First-principles data

Formula & Symmetry & Method & Remark & Computed band gap [eV] \\
\hline
BeCN2 & Pnma & HSE & - & 3.88 \\
ordered KSb0.5As0.5 & P21/c & r2SCAN+rVV10 & - & 0.99 \\
Sc4InSe6 & Cmcm & HSE & - & 0.00 \\
La16ZnPdIn14O48 & P-1 & r2SCANh & - & 2.96 \\
KB4C2N3 & Amm2 & HSE & - & 2.64 \\
Ba4SbTe2Br & I4/mmm & HSE & - & 1.15 \\
Na2Ba3Bi2Zn2Zr2O7 & I4/mmm & HSE & without spin-orbit coupling & 0.57 \\
Ca5La6PdGa18O6S36 & P1 & HSE & - & 2.54 \\